First-principles data

Within ωB97X-D3(BJ), the ScBr3 + Si2Cl6 → Sc(SiCl3)Br2 + SiBrCl3 silylation transition state in the gas phase (singlet-state reaction) is found to have a bond-breaking Sc···Br distance of 2.92 Å, an order of the breaking scandium-bromine bond from Mayer analysis of 0.31, an interatomic distance of the Si–Si bond undergoing cleavage of 2.87 Å, a Mayer bond order of the scissile Si–Si bond of 0.35, a r_Sc–Si (forming bond) of 2.73 Å and a BO_Mayer(Sc–Si) of the forming bond of 0.44. the product-side complex in the gas-phase protolytic ligand exchange ScH2Br + H2 → ScH3 + HBr (singlet state) was studied in ωB97X-D3(BJ), where its scissile Sc–Br bond distance equals 2.79 Å, its Mayer bond order of the Sc–Br bond broken in the reaction equals 0.30, its length of the H-H bond cleaved in the reaction equals 3.79 Å, its Mayer BO for the H-H bond that undergoes cleavage equals 0.00, its Sc–H separation for the bond created by the reaction equals 1.83 Å and its Mayer bond index of the Sc-H bond that the reaction creates equals 0.95.